bare m-ZrO2(-111), gain peak (mostly the antisymmetric deformation of CH3 bonded to N; the higher in wavenumber of 2 such) in the infrared difference spectrum (after less before, reacting groups only, field normal to the surface, 20 cm-1 line width) of the step SiMe3(NMe2) → SiMe3* + NMe2*, supercell cross-section 1.3 nm²
functional: r2SCAN+rVV10
remark: not checked against measurements; the product may have lower forms
gain in integrated IR intensity per cell, taken as that of one line of matching height: 4.2 km/mol

SiC (P63mc), P on C's site at the Si core of the basal 90° Shockley partial, 4H polytype, Burgers vector 1/3⟨1-100⟩, line along ⟨11-20⟩, glide plane (0001), core structure: glide set, with the single-period reconstruction, one defect per 12.3 Å of line
functional: r2SCAN meta-GGA
shortest interatomic distance to P at the core in charge state +1: 2.18 Å
Löwdin charge on P at the dislocation core in charge state +1: -0.16 e
lowest-energy site to core center distance (q = +1): 2.4 Å
ΔV/V (Voronoi) of its most favorable site in the clean core (q = +1): 12.9 %

C (Fd-3m), O on C's site at the Lomer edge dislocation, Burgers vector 1/2⟨110⟩, line along ⟨110⟩, glide plane (001), core structure: 5/7 ring, one defect per 10.1 Å of line
functional: HSE06 on r2SCAN geometries
remark: not checked against measurements; the crystal between the cell's cores is strongly sheared
ground-state charge of the core-segregated defect with EF at the middle of the band gap: 0.00 e
equilibrium charge state q in the bulk for EF = E_VBM + Eg/2: 0.00 e
+2/+1 charge-state transition energy at the dislocation core, referenced to the bulk valence band edge: 0.34 eV
+1/0 charge-state transition energy at the dislocation core, referenced to the bulk valence band edge: 0.78 eV
0/-1 charge-state transition energy at the dislocation core, referenced to the bulk valence band edge: 3.31 eV
-1/-2 charge-state transition energy at the dislocation core, referenced to the bulk valence band edge: 4.00 eV

diamond-cubic Ge (Fd-3m), Bi on Ge's site next to Si on Ge's site, at the measured lattice, charge +1, C3v symmetry
functional: HSE06 hybrid DFT
mean Si–Ge distance over 3 neighbors of the defect Si atom in a 64-site cell with one k-point: 2.389 Å

the reaction MoOCl3* → MoOCl2* + Cl* on Si-terminated Mo3Si(110) precovered with 17.7 Si per nm², 1.35 nm² cell
functional: harmonic transition-state theory on optB88-vdW//rev-vdW-DF2
remark: the same calculation in rev-vdW-DF2 missed its lab check on clean surfaces' barriers; the surface itself rearranges; the layer rearranges into a higher form than its reference, and a lower one may exist; the search may have missed a lower arrangement of the layer; only an estimate, as no saddle converged
log10 kb (s⁻¹ per site, unit coverages) at 300 °C: 7.9
log10 of the reactive sticking coefficient at 300 °C: 0.0

aqueous-phase scission of the yttrium–oxygen bond in YCl2(H2O)-OY(OH)2(H2O) (a molecular model for Y2O3) by the HF2⁻ ion, 3 additional explicit water molecules, 1 M etchant, pathway in which the metal first binds the incoming group
functional: LC-ωPBE-D3(BJ)/SMD//B3LYP-D4
remark: this method missed its lab check; includes the metal's uptake of water; the metal may hold too few waters; forms with a further bridge, which can be much lower, were left out
Gibbs energy ΔG of the post-reactive complex relative to the reactants at infinite separation (25 °C): -128.8 kJ mol⁻¹

ordered Hf0.5Zr0.5O2 (Pc), pair made of Al at the Hf position and Y at the Zr position, polar orthorhombic phase, Hf and Zr in alternate (001) planes, charge -1, spin 1/2, about C1 symmetry, nucleus: Zr with 7 O at 2.00 to 2.31 Å, 3.2 Å from the atom with the most spin
functional: PBEsol on HSE06 geometries
remark: this charge is never the stable one; the isotropic part is numerically unsure by about 3 MHz; the isotropic part lacks core polarization
⁹¹Zr Fermi contact term A_iso: 1.54 MHz

HBr adsorbate on fluorinated MgO(111), σ(bridging F) = 13.1 nm⁻², 1.09 intact molecules per nm²
functional: r2SCAN+rVV10
q_ads (Bader, net): 0.01 e
adsorption-induced vacuum level shift: 0.31 eV

clean GaN(10-10) slab, band of the torsion of CH3 bonded to N (mixed with the skeletal bend at Ga bonded to four N; motion of the slab's own bonds; one mode per cell) at the reacting site after the step SiMe3(NMe2) → SiMe3* + NMe2*, supercell cross-section 1.0 nm²
functional: r2SCAN+rVV10
remark: the product may have lower forms; less sure, as it couples to atoms that were held
band position (harmonic approximation): 312 cm^-1
harmonic wavenumber after deuteration (H → D): 271 cm^-1

gas-phase reaction Hf(MeCp)2(CH3)2 + HOSiH2OSiH2OH → Hf(OSiH2OSiH2OH)(MeCp)2(CH3) + CH4, path: direct proton transfer from the second OH; second reactant: a molecular model of a pair of neighbouring silanols; surface modeled: silica
functional: PW6B95-D3(BJ)//ωB97X-D3(BJ)
remark: not checked against measurements
ΔHTS (298 K, singlet, step 2 of 2, vs. separated reactants): -142.3 kJ mol⁻¹

amorphous InZnO_x (In/Zn = 2/1), O atom (bonded to 4 In; 3.13 Å from the defect) at an O vacancy (charge 0; the missing O was bonded to 3 In; nearest metals In at 1.3 Å, In at 1.7 Å, In at 3.4 Å, Zn at 3.5 Å and In at 3.5 Å)
functional: r2SCAN meta-GGA
remark: not checked against measurements; a learned potential made the glass; the structure isn't a minimum in HSE06; it may ionize in a larger cell; includes a lasting rearrangement of the glass; with the core hole its sign may differ
O 1s BE shift (initial state only) vs. mean O BE of the defect-free film: -0.04 eV
initial-state contribution to the O 1s binding energy shift, referenced to the same atom with no defect present: -0.23 eV

ZrSi2 (Cmcm), Cl(i) migration, Cl on the Si site with that atom kicked out in the ground state, along the fastest diffusion direction, [100], HCl and H2 at 1 bar each, assuming a dilute solution and no compound formation
functional: PBEsol + harmonic transition-state theory on rescaled r2SCAN geometries and vibrations
remark: not checked against measurements; one saddle of the network is mostly a move of host atoms, with an assumed prefactor; reaching this path from the most stable site may cost more
log10 P (permeability in atoms/m/s, T = 100 °C): -63.8
log10 P (permeability in atoms/m/s, T = 400 °C): -27.7
log10 P (permeability in atoms/m/s, T = 800 °C): -10.9

near-interface V_O–H defect in the m-HfO2(001)/a-SiO2 stack, z = 0.8 Å into m-HfO2, with z = 0 at interface 2
functional: HISS
remark: one site in one model; the defect moves or rebonds away from this site; not checked against measurements
binding energy Eb referenced to an isolated H atom, positive for a bound state, with the defect charge unchanged at +1: 3.86 eV

aqueous cleavage of the Si-O bond of Si(OH)2-O in the ring Si(OH)2O(SiH2O)4 (a cluster model of SiO2) by HF with HCl, 3 more waters included explicitly, 1 mol dm⁻³ etchant with its components already associated, proceeds associatively
functional: LC-ωPBE-D3(BJ)/SMD//B3LYP-D4
remark: this method missed its lab check
reactant-complex free energy at 25 °C, referenced to the free reactants: 16.2 kJ mol⁻¹
G(TS1) − G(separated reactants) for Si–F bond formation with H transfer at 25 °C: 59.9 kJ mol⁻¹
Gibbs energy change from the separated reactants to the first intermediate (adduct) at 25 °C: 44.4 kJ mol⁻¹
ΔG(separated reactants → adduct Int2) at 25 °C: 36.1 kJ mol⁻¹
free energy at 25 °C of the third activated complex (cleavage of the Si-O bond) with the separated reactants taken as zero: 42.8 kJ mol⁻¹
Gibbs energy ΔG of the post-reactive complex relative to the reactants at infinite separation (25 °C): 7.4 kJ mol⁻¹

fluorinated monoclinic HfO2(001), with 7.6 bridging F per nm², surface Hf atom (bonded to 4 O and 2 F, and to Cl of the adsorbate; 1.1 Å below the adsorbate-free surface's top heavy atom) beside intact adsorbed ZrCl4, coverage 0.95 per nm²
functional: r2SCAN on r2SCAN+rVV10 geometries
remark: one of several forms of this termination; the surface is metastable, as it has a lower form
ground-state Bader charge of Hf: 2.65 e
Bader atomic charge q(Hf) in the core-hole final state, hole charge counted: 2.79 e

zinc blende AlN with Sr on 8.33% of the cation sites and Hf on 8.33% of the cation sites, stress-free, one quasi-random Al40Sr4Hf4N48 cell
functional: DFT (PBEsol)
remark: not checked against measurements
cell length a: 4.507 Å